Simulation summary

According to PBEsol, with the gap widened to HSE06's, Sb1 Sc1 Te3 (Pnma, No. 62) has an electronic part of the relative permittivity after widening the bandgap to that of HSE06 of 15.2 and a static dielectric constant with the band gap corrected to the HSE06 value of 27.9.

According to r²SCAN, TaSb2 (C2/m) has a K0 of 109 GPa. In the lab, it shows a bulk modulus of 131.2 GPa (monoclinic, third-order Birch-Murnaghan fit, high-pressure synchrotron XRD).